DFT results

* CdSnP2 (cadmium tin diphosphide) (R3m, rhombohedral), -1.5% uniaxial strain along [0001]: DFT (PBEsol) ⟨ε⊥⟩ 0.354 %